Simulation summary

According to ωB97X-D3(BJ), the transition state for the gas-phase protolysis reaction Rh(CH3O)2Cl + CH3OH → Rh(CH3O)3 + HCl (on the singlet surface) has a breaking Rh–Cl bond length of 2.58 angstrom, a Mayer bond order of the breaking Rh–Cl bond of 0.41, a breaking H–O bond length of 1.58 angstrom, a Mayer bond order of the breaking H–O bond of 0.12, an interatomic distance R(Rh-O) of the incipient bond of 1.90 angstrom and a MBO of the forming Rh–O bond of 0.75.

According to HISS, a Ga dangling bond (backed by two As and one O) with added F near the interface of Al2O3 on Ga-terminated GaAs(001) (0.7 Å into the GaAs from interface 1, its upper cation-terminated (001) face against Al2O3) (remark: one site in one model; the site was built around H, so may be tight; a lower structure may be missing; the passivant also bonds to other atoms; not checked against measurements) has a defect passivation energy with a reservoir of F2 molecules and a mid-gap Fermi level in GaAs (negative for an exothermic reaction) of -4.69 eV and a passivation energy ΔE_pass with HF as precursor and 1/2 H2 as by-product (negative = exothermic), E_F at midgap of GaAs of -1.65 eV.

At the PBEsol level, the band of the antisymmetric Si-C stretch of CH3 bonded to Si (mixed with the rock of CH3 bonded to Si; skeletal bend at Si bonded to two C, N and O; one mode per cell) at the reacting site after the step O-H* + SiMe3(NEt2) → O-SiMe2(NEt2)* + CH4 on hydroxylated α-cristobalite SiO2(101) (single silanols, 4.9 OH/nm²) (cell area 1.6 nm²) (remark: not checked against measurements; the product may have lower forms) shows an I_IR per cell (E ⊥ surface) of 5.2 km/mol.

At the LAK on r2SCAN geometries level, an O atom (bonded to 4 In; 3.86 Å from the defect) at interstitial H (charge -1; as a hydroxyl; nearest metals In at 2.5 Å, In at 2.6 Å, In at 2.7 Å, Ga at 2.8 Å and Ga at 3.1 Å) in a-InGaO (In:Ga = 2:1) (remark: such values missed their lab check; a learned potential made the glass; metals trap two of the electrons, and in HSE06 such forms are almost never as stable as charge +1; includes a lasting rearrangement of the glass) shows a ¹⁷O quadrupole coupling C_Q (eQV_zz/h) of 2.37 MHz.

At the B3LYP-D4/C-PCM with no outer waters level, the aqueous species Rh(C3H4N2)(OH)(H2O)4²⁺ (octahedral, singlet, ligand bound by 1 ring N, protonated at ring N; ligand, in any protonation state: pyrazole) shows a harmonic wavenumber of the highest-frequency mode of 3790 1/cm.

At the r2SCAN on HSE06 geometries level, the C_N–C_N complex in orthorhombic disilicon dinitride oxide (Si2N2O) [Cmc21] (charge 0, spin 1, about C1 symmetry, nucleus: Si with 1 O at 1.63 Å, 2 N at 1.72 to 1.73 Å and 1 C at 1.80 Å, 3.55 Å from the atom with the most spin) shows a N↑ − N↓ in the atom's Voronoi cell of 0.014 electrons.

According to r2SCAN, interstitially incorporated Mo in amorphous TeO2 (in the 0 charge state, mean over the most stable site of each cell) (remark: this method missed its lab check; a learned potential made the glass) has a shortest interatomic distance from Mo of 1.75 angstrom.

According to r2SCAN, interstitial F in Zr [P63/mmc] (under 1 bar each of HF and H2, if no compound forms) (remark: not checked against measurements; beyond the dilute limit, so only a formal value) has a log₁₀ solubility of F (F/host atomic ratio) at 100 °C of 15.4, a log₁₀ solubility of F (F/host atomic ratio) at 400 °C of 6.6 and a log₁₀ solubility of F (F/host atomic ratio) at 800 °C of 2.6.

According to RPBE//rev-vdW-DF2, dissociation of adsorbed CH2CC into CHCC* and H* on Al-terminated ZrAl3(110) (D0₂₃ structure) has a forward activation barrier from the adsorbed reactant of 1.32 eV.

At the PBEsol ΔSCF on r2SCAN+rVV10 geometries level, a surface O atom (bonded to 2 Hf, and to C of the adsorbate; accepting an H bond from O; 0.3 Å below the adsorbate-free surface's top heavy atom) beside intact adsorbed CO2 on aminated m-HfO2(001) (3.8 μ-NH2 nm⁻², 3.8 μ-OH nm⁻²) (adsorbate coverage of 0.95 per nm²) (remark: its lab check passed, but had no case like this; the surface is metastable, as it has a lower form; at best metastable, as a reacted form is lower) shows an O 1s binding energy (referenced to the vacuum level of the adsorbate-free surface, calibrated to one measured line) of 536.22 eV and an O 1s chemical shift referenced to the substrate's own O 1s line of 1.41 eV.

According to PBEsol ΔSCF on r2SCAN+rVV10 geometries, a C atom (in C2H5O; bonded to 3 H and C) of the adsorbed product of the step OH* + EtOH → OEt* + H2O on hydroxylated bixbyite In2O3(111), with 3.4 bridging OH per nm² (coverage 0.56 per nm²) (remark: not checked against measurements; the product may have lower forms) has a carbon 1s core-level binding-energy shift relative to C bonded to 3 H and C in ethanol vapour of -1.59 eV.

According to r2SCAN on HSE06 geometries, the In_Sn–H_i complex in cassiterite (tin dioxide) (charge state +1, total spin 1/2, approximate point group C1) has a N↑ − N↓ summed over all H atoms of 0.00 electrons, a N↑ − N↓ summed over all In atoms of -0.01 electrons, a N↑ − N↓ summed over all O atoms of 1.03 electrons and a N↑ − N↓ summed over all Sn atoms of -0.03 electrons.

According to B3LYP-D4/C-PCM, the aqueous reaction in which the HO2⁻ anion oxidizes the germanium–silicon bond of the SiGe model cluster GeH2F-SiH3 (microsolvated by 3 additional H2O, c(etchant) = 1 mol/L, oxidation in multiple steps) (remark: this method missed its lab check; counts from a minimum that may not be reached; ωB97M-V's barriers for Ge and SiGe are far above those from measured etch rates) has a Gibbs free energy increase at 25 °C between the two points that define the ωB97M-V barrier of 38.6 kJ mol⁻¹.

At the PBEsol on HSE06 geometries level, the In_Ga–Vac_O complex in beta-gallium oxide (charge +1, spin 1/2, on the Ga site with 4 O at a mean 1.84 Å and the O site with 3 Ga at a mean 1.91 Å, about Cs symmetry, nucleus: Ga with 6 O at 1.92 to 2.08 Å, 3.53 Å from the atom with the most spin, mean of 2 alike) (remark: this charge is never the stable one) shows an e²qQ/h for ⁶⁹Ga of 11.9 MHz and a N↑ − N↓ in the atom's Voronoi cell of 0.003 electrons.

According to detailed balance with unit sticking on r2SCAN+rVV10//rev-vdW-DF2, Al(CH3CH(CH2)CH3)F2 adsorbed on Al/Ru-terminated RuAl(110) (remark: the same calculation in rev-vdW-DF2 missed its lab check on binding energies; the slab's lower magnetic state isn't used) has a log10 of the desorption rate constant in s⁻¹ at 200 °C of -5.6, a log10 of the desorption rate constant in s⁻¹ at 300 °C of -1.5 and a log10 of the desorption rate constant in s⁻¹ at 400 °C of 1.3.

At the HSE06 level, tetragonal (P42/nmc) HfO2 with Sc on 12.5% of the cation sites and Mo on 6.25% of the cation sites (stress-free, one quasi-random Hf26Sc4Mo2O64 cell) (remark: not checked against measurements; the tetragonal cell is distorted, and is tetragonal only on average) shows a theoretical band gap E_g (counting any defect levels) of 3.80 eV.

At the B2GP-PLYP-D3(BJ)//ωB97X-D3(BJ) level, the gas-phase dissociative electron attachment e⁻ + Cr(CO)4(OH2) → Cr(CO)3(OH2)⁻ + CO (remark: not checked against measurements; the double hybrid and the other functionals disagree; a ground state's spin is unsure; spin-contaminated) shows a thermochemical onset at 0 K of 1.44 eV.

According to r2SCAN, interstitial O near the amorphous-SiO2-on-amorphous-InGaZnO4 interface (model 2) (distance to interface 2 = 1.1 Å, in a-SiO2, local coordination 1 In + 1 O at q = +1, 3 In at q = -2) (remark: one site in one model; the glass itself may hold the carrier; the defect moves or rebonds away from this site; its depth differs with its charge; the same calculation in HSE06 missed its lab check) has a thermodynamic transition level ε(+1/0) relative to the valence band maximum of amorphous InGaZnO4 of 0.37 eV.

At the r2SCAN-D4/SMD//B3LYP-D4 level, Si–O bond cleavage in SiF3-OSiH3 (a cluster model of SiO2) by H2O2 in aqueous solution with the reagent's O–O bond left intact (microsolvated by 3 extra waters, 1 mol/L etchant, associative route) (remark: this method missed its lab check) shows a maximum Gibbs energy rise from the reactants or any minimum to a later transition state at 25 °C of 50.2 kJ mol⁻¹ and a log10 of the per-bond transition state theory rate in s⁻¹ at 25 °C in 1 M etchant of 4.0.

At the r2SCAN level, Cd on Nb's site in B-Nb2O5 [C2/c] shows a d_min(Cd–O), q = -3 of 2.13 angstrom and an off-center displacement of Cd (charge state -3) of 0.07 angstrom.

According to HSE06 on r2SCAN geometries, an In atom (bonded to 6 O at 2.12 to 2.27 Å) in amorphous In-Zn oxide (In:Zn = 5:1) (defect-free, quenched sample 3) (remark: such values missed their lab check, which had only other elements; a learned potential made the glass) has a nuclear quadrupole interaction constant C_Q(¹¹⁵In) of 212 MHz.

At the rev-vdW-DF2 level, the decomposition of SiH2I2* to SiH2I* + I* over silicon-terminated Mo3Si(110) with preadsorbed oxygen (17.0 atoms/nm²) (surface cell area 1.35 nm²) (remark: this method missed its lab check on clean surfaces' barriers; the layer has a lower arrangement that the search missed; the surface itself rearranges; counts from the reactant's rearranged layer; the top may be too high, as its layer is in a higher form than the reactant's; the search may have missed a lower arrangement of the layer; may include a further rebuilding of the surface; only an estimate, as no saddle converged; it binds differently on the clean surface) shows a difference in gas-referenced transition-state energy between the covered and clean surfaces (covered − clean) of 1.81 eV.

According to r2SCAN molecular dynamics, one impact of a neutral 75 eV Ar atom on Cl-passivated 2×1 Si(100) surface with each dimer atom capped by a single Cl (normal incidence at 0 K, aimed 0.1 Å off the highest Si, the path missing an Cl 1.9 Å above the top by 0.75 Å and a top-level Si by 0.10 Å, when the force on the projectile is largest) (remark: one trajectory, not a mean) has a force experienced by the projectile of 70.2 eV/Å, a distance between the projectile and the nearest Cl atom of 1.35 angstrom, a projectile depth d below the host's uppermost atom (d < 0 above it) of -2.80 angstrom and a kinetic energy carried by the projectile of 41.59 eV.

According to r2SCAN with half a core hole, an O atom (of a hydroxyl; neighbours Zn at 2.05 Å (which has 4 O), Ga at 2.08 Å (5 O), Zn at 2.15 Å (4 O); H at 0.978 Å; 0.98 Å from the defect) at interstitial H (charge +1; as a hydroxyl; nearest metals Zn at 2.4 Å, Ga at 2.4 Å, Zn at 2.4 Å, Ga at 2.6 Å and Zn at 3.0 Å) in a-GaZnO (Ga:Zn = 1:1) (remark: such values missed their lab check; a learned potential made the glass) has an O K-edge XANES onset shift (same atom, with defect minus without) of 1.88 eV and an O K-edge absorption centroid shift relative to the same atom without the defect of 0.91 eV.